Calculated properties

formula; symmetry; system; theory; average volume per atom [Å3/atom]
NaBC; P63/mmc; +1.5% (0001) biaxial strain; PBEsol; 9.7